First-principles data

Crystal, Symmetry, System, Method, Remark, Result
amorphous SiO₂ with a free OH surface concentration of 1.4 × 10¹⁴ cm⁻², -, "one impact of a neutral 25 eV Xe atom, incidence along the surface normal, lateral distance 0.34 Å to the O atom 0.6 Å below the top and 1.46 Å to the Si atom 1.2 Å below the top, slab temperature 0 K, at peak projectile force", r2SCAN+rVV10 on r2SCAN geometries, "not checked against measurements; one trajectory, not a mean; a learned potential made the glass", potential energy change ΔE_pot from the resting slab and far-off projectile 4.92 eV
"hydroxylated monoclinic HfO2(-111), with 2.3 terminal OH and 2.3 bridging OH per nm²", -, "reaction O-Mg(C5H5)* + H2O → O-Mg(OH)* + CpH (co-reactant's ligand exchange; following O-H* + MgCp2 → O-Mg(C5H5)* + CpH; the grafted Mg is bonded to two O and one OH of the surface), 1.31 nm² cell", HSE06-D3(BJ)//r2SCAN+rVV10, not checked against measurements, "initial-state adsorption energy ΔE_ads (negative if energetically favourable) -1.33 eV; ΔE_rxn (separated reactants → separated products) 0.01 eV; overall reaction energy at the most favourable site found (isolated reactants → isolated products) -0.23 eV; ΔE (separated reactants → adsorbed products, before desorption) -1.08 eV; desorption energy of the gas-phase product 1.09 eV"
amorphous InZnO_x (In/Zn = 1/3), -, "Zn atom (bonded to 4 O; 2.74 Å from the defect) at interstitial H (charge -1; as H on metal; nearest metals Zn at 1.6 Å, Zn at 2.4 Å, Zn at 2.4 Å, Zn at 2.7 Å and Zn at 3.2 Å)", r2SCAN meta-GGA, "not checked against measurements; a learned potential made the glass; usually not the lowest form at this charge; includes a lasting rearrangement of the glass; without the cell's charged background, about 0.2 eV higher per unit of positive charge; with the core hole its sign may differ", initial-state chemical shift of the Zn 1s binding energy from its mean in the defect-free film 0.24 eV; defect-induced initial-state shift in the Zn 1s binding energy of the same atom -0.02 eV
bixbyite In₂O₃, -, "Ga-O pair (Ga_In–Oᵢ), ground-state structure at each charge state q", DD-r2SCAN, not checked against measurements, "algebraically smallest eigenvalue of Pij, the elastic dipole tensor, in the +2 charge state with EF at the valence-band edge (positive if the crystal expands) 1.8 eV; second-largest principal value of the elastic dipole tensor Pij at q = +2 with the Fermi level at the valence band edge (positive sign for expansion) 4.6 eV; P1 in the +2 charge state for EF = Ev (elastic dipole principal values ordered P1 ≥ P2 ≥ P3, positive for dilatation of the crystal) 14.3 eV"
zinc-blende BAs, -, "Be-H pair (Be_B–Hᵢ), ground-state structure at each charge state q", HSE06 hybrid DFT, not checked against measurements, lowest eigenvalue of the elastic dipole tensor in charge state 0 (positive for lattice expansion) 6.9 eV; intermediate eigenvalue of the elastic dipole tensor in charge state 0 (positive for lattice expansion) 9.4 eV; largest principal value of the elastic dipole tensor in charge state 0 (positive for lattice expansion) 9.5 eV
(0001) surface of β-Si₃N₄ bearing 6.0 NH₂ and 6.0 NH per square nanometer, -, "band of the symmetric N-H stretch of weakly hydrogen-bonded NH2 bonded to Si (6 modes per cell) at the reacting site before the step N-H* + HfBr4 → N-HfBr3* + HBr, supercell cross-section 1.5 nm²", r2SCAN+rVV10, such values missed their lab check in r2SCAN+rVV10, harmonic vibrational frequency (intensity-weighted average) 3499 cm⁻¹; harmonic wavenumber with deuterium substituted for hydrogen 2529 cm⁻¹
3R-MoS₂, "R3m, no. 160", "Ag on the Mo site, atoms exchanged with reservoirs of the pure elements", HSE06 hybrid DFT, a lower state may be missing; a hybrid suits this metal reservoir poorly; not checked against measurements, formation energy E_f of the defect with charge -2 for a Fermi level at the top of the valence band 8.88 eV
hexagonal La₂O₃, -, "Sn on the La site, charge -2, spin 1/2, about C1 symmetry, nucleus: O with 5 La at 2.40 to 2.83 Å, 3.41 Å from the atom with the most spin", r2SCAN on HSE06 geometries, this charge is never the stable one, eQV_zz/h at the ¹⁷O nucleus 1.26 MHz; Voronoi spin population of the atom 0.021 electrons
Ru(0001)-(1×1)-H with H in all fcc hollows, -, "C atom (in a molecule with no bond to the surface; bonded to 2 H, N and C; one of 2 alike) of intact adsorbed SiMe3(NEt2), adsorption density 0.99 nm⁻²", PBEsol ΔSCF on r2SCAN+rVV10 geometries, "not checked against measurements; at best metastable, as a reacted form is lower", "core-level C 1s binding-energy shift (relative to C bonded to 2 H, N and C in gaseous SiMe3(NEt2), after adding the adsorbate-free surface's work function) -1.30 eV"
O atom adsorbed on Mo(321) at a Br precoverage of 6.3 nm⁻², -, cell cross-section 1.11 nm^2, rev-vdW-DF2, -, q_ads (Bader) -1.06 e; work function shift upon adsorption 0.08 eV; highest unscaled harmonic adsorbate frequency ω_max 505 cm⁻¹
zinc-blende SiC, -, "Be on the Si site, total spin moment of 1 μB in the -1 charge state and 0 μB in the -2 charge state", r2SCAN meta-GGA, "from an extrapolated curve; such barriers missed their lab check, and real ones can be far lower", "Marcus activation energy for electron capture by the defect in charge state -1 0.03 eV; classical h⁺ capture barrier (CCD curve crossing, q_initial = -2) 0.15 eV; activation barrier for capture of a hole at charge -2, Marcus model 0.06 eV"
gas-phase ligand exchange MoCp2Cl2 + BH3 → MoHCp2Cl + BH2Cl, -, -, ωB97M-V//ωB97X-D3(BJ), not checked against measurements, reaction enthalpy ΔHr (298 K) -51.6 kJ mol⁻¹; reaction Gibbs energy ΔrG at 100 °C and 1 bar -53.5 kJ mol⁻¹; reaction Gibbs energy ΔrG at 200 °C and 1 bar -53.8 kJ mol⁻¹; reaction Gibbs energy ΔrG at 300 °C and 1 bar -54.1 kJ mol⁻¹; reaction Gibbs energy ΔrG at 400 °C and 1 bar -54.3 kJ mol⁻¹
amorphous In-Ga-Zn oxide (In:Ga:Zn = 3:2:1), -, "random O atom, defect-free", r2SCAN with half a core hole, such values missed their lab check; a learned potential made the glass, "⟨E_onset⟩ of the O K edge (mean of 4 sites coordinated to 2 In + 1 Ga + 1 Zn, σ_abs = 0.25 Mb, broadening 1 eV, aligned to exp. ZnO peak) 532.05 eV; average O K-edge NEXAFS onset energy (3 sites each bonded to 2 In and 1 Zn, 0.25 Mb cross-section criterion, 1 eV broadening, aligned using the experimental ZnO peak) 531.09 eV; average O K-edge NEXAFS onset energy (7 sites each bonded to 3 In and 1 Ga, 0.25 Mb cross-section criterion, 1 eV broadening, aligned using the experimental ZnO peak) 531.81 eV; average O K-edge NEXAFS onset energy (5 sites each bonded to 3 In and 1 Zn, 0.25 Mb cross-section criterion, 1 eV broadening, aligned using the experimental ZnO peak) 531.52 eV; O K-edge onset for O bonded to 4 In (σ = 0.25 Mb, 1 eV broadening, calibrated to expt. ZnO peak, avg. of 5 sites) 531.50 eV; average O K-edge NEXAFS onset energy (3 sites each bonded to 1 In and 2 Ga, 0.25 Mb cross-section criterion, 1 eV broadening, aligned using the experimental ZnO peak) 531.94 eV"
initial complex formed between Ta(OH)₂Br₃ and H₂O in the gas phase before protolytic cleavage to Ta(OH)₃Br₂ and HBr, -, S = 0, ωB97X-D3(BJ), -, H-Br internuclear distance for the bond formed in going from reactants to products 2.74 Å; H-Br Mayer bond order (bond formed by the reaction) 0.00
lone Pt adatom on stepped Zr(0001) at the B step (triangular microfacet), -, -, transition-state theory on PBEsol, "the same calculation in r2SCAN+rVV10 missed its lab check on barriers; the prefactor is assumed, and may be tenfold off", rate constant k(25 °C) per path for descent of the step by the exchange mechanism 4.1e+06 s⁻¹; rate constant k(100 °C) per path for descent of the step by the exchange mechanism 5.9e+07 s⁻¹; rate constant k(250 °C) per path for descent of the step by the exchange mechanism 1.2e+09 s⁻¹; rate constant k(400 °C) per path for descent of the step by the exchange mechanism 6.7e+09 s⁻¹
amorphous Ta₃N₅ with one added Ga atom, -, "total charge +3, sample mean over the set of cells", r2SCAN meta-GGA, a learned potential made the glass, "Bader charge of gallium (Ga) at the saddle point of the diffusion hop 1.61 e; N↑ − N↓ at the saddle point of migration 0.0 μ_B; d_min(Ga–X), X = any atom, migration saddle point 1.85 Å; glass strain energy at the top of the migration barrier 4.54 eV"